First-principles data

At the r2SCAN+rVV10 level, K3 S11 Ta2 (C2/c) shows an electrons per atom (filled shells, K 3p) of 6.0, a band centre from the valence band top (filled shells, K 3p) of -13.35 eV, an electrons per atom (filled shells, Ta 5d) of 3.7, an electrons per atom (filled shells, S 3p) of 4.4 and a band centre from the valence band top (filled shells, S 3p) of -3.00 eV.

At the r2SCAN+rVV10 level, Au2SnS3 (Cmc21) shows a shear modulus of 9.6 GPa, a Young's modulus of 25.3 GPa, a Poisson ratio of 0.32, a density of 6.77 g/cm³, a hydrostatic bulk modulus of 20.3 GPa and a universal anisotropy index of 2.1.

At the r²SCAN level, V2ZnAl (P4/mmm) shows a plasma frequency of 3.34 eV, a rms Fermi velocity of 4.31 ×10⁵ m/s, a resistivity times mean free path of 20.1 ×10⁻¹⁶ Ω m², a lowest plasma frequency of 2.80 eV, a highest plasma frequency of 3.58 eV and a resistivity times mean free path along best axis of 18.9 ×10⁻¹⁶ Ω m².

According to r²SCAN, Al2 Fe1 Pt1 (P4/mmm) has a site moments (Fe) of 2.25 μB and a site moments (Al) of -0.05 μB.

At the r²SCAN level, Mo2 Pt1 Rh6 (Fmmm) shows a reflectance (450 nm) of 72 %, a reflectance (550 nm) of 73 %, a reflectance (633 nm) of 73 % and a reflectance (650 nm) of 73 %.

At the r²SCAN level, Al1 Cu2 Mg6 (Immm) shows a permittivity at 633 nm (ε1) of -30 and a permittivity at 633 nm (ε2) of 17.

According to r²SCAN, Zr2ZnAl (Cmmm) has a mean Bader charge (Zr) of 0.88 e, a mean Bader charge (Zn) of -0.93 e and a mean Bader charge (Al) of -0.84 e.

At the r2SCAN+U level, Ba2 Cu1 Hg1 O4 (P4/mmm) shows a volume of 18.3 Å³ per atom.